a collision-limit estimate on PBE0-D3(BJ) with Lindemann falloff run on gas-phase reaction NHCHCHNH → NHCHCNH + H (remark: not checked against measurements) finished: log10 of an upper bound on the rate constant in s⁻¹ (300 °C, in 100 Pa of N2) = -16.5
a collision-limit estimate on CCSD(T)//PBE0-D3(BJ) with Lindemann falloff run on gas-phase reaction Al(N(CH3)2)(C2H5)2 → Al(N(CH3)2)(C2H5) + C2H5 (remark: not checked against measurements) finished: log10 of an upper bound on the rate constant in s⁻¹ (300 °C, in 100 Pa of N2) = -9.7
a collision-limit estimate on CCSD(T)//PBE0-D3(BJ) with Lindemann falloff run on gas-phase reaction Ru(cymene)(tmm) → Ru(cymene) + tmm, cymene: p-cymene, tmm: trimethylenemethane (remark: not checked against measurements; a species has a lower, rearranged form) finished: log10 of an upper bound on the rate constant in s⁻¹ (300 °C, in 100 Pa of N2) = -27.6
a collision-limit estimate on PBE0-D3(BJ) with Lindemann falloff run on the gas-phase reaction Al(acac)Cl2 → AlCl2 + acac, acac: acetylacetonate (remark: not checked against measurements) finished: log10 of an upper bound on the rate constant in s⁻¹ (300 °C, in 100 Pa of N2) = -30.7